{"formula": "α-aluminum oxide", "sg": "No. 167", "case": "complex formed by an yttrium-for-aluminum substitution and a zirconium-for-aluminum substitution, in its lowest form at each charge", "xc": "HSE06 hybrid DFT", "remark": "the supercell may bias an open shell's anisotropy; not checked against measurements", "slope of the formation energy with tensile biaxial strain in the (001) plane (charge -1, Fermi level at the valence band top) [meV/%]": -822, "slope of the formation energy with tensile strain under uniaxial stress along [100] (charge -1, Fermi level at the valence band top, minimum over orientations) [meV/%]": -329, "slope of the formation energy with tensile strain under uniaxial stress along [100] (charge -1, Fermi level at the valence band top, maximum over orientations) [meV/%]": -265}